{"formula": "ruthenium aluminide", "sg": "Pm-3m, no. 221", "case": "vacancy-mediated migration of platinum, substitutional on the Al site, paired with V_Al", "xc": "PBEsol on r2SCAN geometries", "remark": "not checked against measurements; a lower, disordered structure isn't counted; a structure wasn't relaxed in its final electronic state; the vacancy wasn't relaxed in its final electronic state", "solute-vacancy binding energy (positive if they attract) [eV]": 0.62}